First-principles data

| Compound | System | Functional | Remark | Result |
|---|---|---|---|---|
| layered hexagonal (held flat) AlN with Ga on 8.33% of the cation sites and Y on 8.33% of the cation sites | stress-free, one quasi-random Al40Ga4Y4N48 cell | r²SCAN | not checked against measurements | lattice constant a 3.359 Å; lattice constant c 4.278 Å |
| polar orthorhombic (Pca21) ZrO2 with Mg on 6.25% of the cation sites and Mo on 6.25% of the cation sites | stress-free, one quasi-random Zr28Mg2Mo2O64 cell | HSE06 | not checked against measurements | lattice constant a 5.297 Å; lattice constant b 5.036 Å; lattice constant c 5.077 Å |
| planar-constrained hexagonal h-AlN doped with Hf on 6.25% of cation sites and charge-balanced by 2.08% cation vacancies | clamped to the wurtzite phase's (0001) plane at -3% biaxial strain, one quasi-random Al44Hf3N48 cell | r²SCAN | not checked against measurements | lattice constant a 3.048 Å; lattice constant c 4.736 Å |
| polar orthorhombic (Pca21) ZrO₂ with Al on 6.25% of the cation sites and Cl on 3.12% of the anion sites | stress-free, one quasi-random Zr30Al2O62Cl2 cell | HSE06 | not checked against measurements | lattice constant a 5.342 Å; lattice constant b 5.060 Å; lattice constant c 5.100 Å |
| perovskite SrZrO3 with 2 Er for Zr and 1 O vacancy in 8 formula units | lowest arrangement found, stress-free, space group Pm, pseudocubic axes a ≤ b ≤ c | PBEsol | not checked against measurements | lattice constant a 4.098 Å; lattice constant b 4.122 Å; lattice constant c 4.129 Å; volume per formula unit 69.74 Å³; mean bond angle at the anions that join octahedra 153.5 degrees; largest deviation of a cell angle from 90° 0.7 degrees |
| layered hexagonal (held flat) GaN with Sb on 16.7% of the cation sites | stress-free, one quasi-random Ga40Sb8N48 cell | r2SCAN+rVV10 | not checked against measurements | lattice constant a 3.283 Å; lattice constant c 5.412 Å |
| zinc blende AlN with Be on 8.33% of the cation sites and Zr on 8.33% of the cation sites | stress-free, one quasi-random Al40Be4Zr4N48 cell | r²SCAN | not checked against measurements | lattice constant a 4.396 Å |
| wurtzite-structure ZnO with 8.33% of its cation sites occupied by Cd | (0001) film at -1% biaxial strain, one quasi-random Zn44Cd4O48 cell | r²SCAN | not checked against measurements | lattice constant a 3.234 Å; lattice constant c 5.305 Å |
| wurtzite GaN alloyed with Zn and Mo at 37.5% and 12.5% of the cation sites, respectively | stress-free, one quasi-random Ga24Zn18Mo6N48 cell | PBEsol | not checked against measurements | lattice constant a 3.232 Å; lattice constant c 5.240 Å |
| sphalerite-type Zn₀.₆₇Mg₀.₃₃O with Sn occupying 4.17% of the cation sublattice and compensating vacancies occupying 4.17% of it | stress-free, one quasi-random Zn28Mg16Sn2O48 cell | PBEsol | not checked against measurements | lattice constant a 4.582 Å |
| polar orthorhombic (Pca21) Hf₀.₇₅Zr₀.₂₅O₂ with Ge on 6.25% of the cation sites | stress-free, one quasi-random Hf23Zr7Ge2O64 cell | r2SCAN+rVV10 | not checked against measurements | lattice constant a 5.270 Å; lattice constant b 5.007 Å; lattice constant c 5.041 Å |
| rutile TiO2 with 2 Sc for Ti and 1 O vacancy in 8 formula units | lowest arrangement found, (110) film clamped to the lattice of IrO2, space group Imm2, the ideal rutile cell's axes a ≤ b | LDA | not checked against measurements; for one orientation of the dopants; the film keeps a shear from its dopants' order | lattice constant a 4.502 Å; lattice constant b 4.502 Å; lattice constant c 3.141 Å |